Task: estimate the r2SCAN+rVV10 result for monoclinic C₁₂H₁₁ClN₂O₈ (C2/c, no. 15).
Answer: mean Bader basin volume (C) 9.3 Å³, mean Bader basin volume (H) 4.4 Å³, mean Bader basin volume (O) 17.1 Å³, mean Bader basin volume (N) 13.1 Å³ and mean Bader basin volume (Cl) 5.3 Å³